Calculated properties

compound & symmetry & case & method & result \\
\hline
Ge4Si5C3 & P3m1, No. 156 & neutral silicon vacancy defect (Vac_Si) (site 2 of 5), 48-atom supercell, referenced to the pure elements & DFT-r2SCAN & formation enthalpy 3.01 eV \\
ZrNiCuAl & F-43m & Pb substituting for Al, 1 in 8 & r2SCAN+rVV10+SOC & DOS near EF (about ±0.4 eV) 0.389 states/eV per atom \\
hafnium tantalum niobium carbide (HfTa2Nb3C6) & P3m1, No. 156 & - & r2SCAN+SOC & DOS near EF (about ±0.4 eV) 0.312 states/eV per atom \\
Y6PdCu5 & Cmmm & - & r2SCAN+SOC & theoretical energy band gap 0.00 eV \\
gallium aluminum selenide (GaAlSe3) & Cmc21, No. 36 & two-dimensional structure, N = 3 layers & r2SCAN+D3(BJ) & ionization potential 6.27 eV \\
AgSn5 & Fmmm & Cu substituting for Ag, 1 in 4 & DFT-r2SCAN & DOS near EF (about ±0.4 eV) 0.417 states/eV per atom \\
Hf3Zr2S2Se8 & Cm & sheet, 1 layer & HSE06+D3(BJ) & theoretical lowest direct bandgap 1.396 eV; hole effective mass mh* harmonically averaged over directions 0.207 mₑ \\
InGaP2 & R-3m & Cd substituting for In, 1 in 8 & PET-OMat-S (machine-learned potential) & ΔE_sub 0.49 eV \\